Calculated properties

| Formula | Case | Theory | Remark | log k (base 10, k in s⁻¹) for the surface reaction from the adsorbed state at 250 °C |
|---|---|---|---|---|
| bare ruthenium(0001) | reaction RuCpEt(CO)2 → C9H9O2Ru* + H* (by C-H scission; RuCpEt(CO)2 = dicarbonyl(cyclopentadienyl)(ethyl)ruthenium) at a full inhibitor layer of acetic acid (bound by AcOH → C2H3O2* + ½ H2; 7.6 per nm²), at a gas pressure of 10 Pa, in a 1.57 nm² simulation cell | transition-state theory on optB88-vdW//r2SCAN+rVV10 | not checked against measurements; from a constrained structure, not a true saddle; the inhibitors move aside, over an unknown barrier; with estimated vibrations | -24.6 |
| amorphous SiO2 with a methylated surface, used as a model of SiOCH, having 2.8 Si-CH3 and 1.4 OH per square nanometer | reaction [C4H12NSi]* + Ru(acac)2(CO)2 → [C4H12NSi]Ru(acac)2(CO)* + CO (Ru(acac)2(CO)2 = bis(acetylacetonato)dicarbonylruthenium) at a full inhibitor layer of bis(dimethylamino)dimethylsilane (bound by SiMe2(NMe2)2 + H* → SiC4H12N* + C2H7N; 0.7 per nm²), at a gas pressure of 10 Pa, in a 1.45 nm² simulation cell | transition-state theory on rev-vdW-DF2//r2SCAN+rVV10 | not checked against measurements; one patch of a glass that a learned potential made; the slab may have a lower form; with estimated vibrations | -9.6 |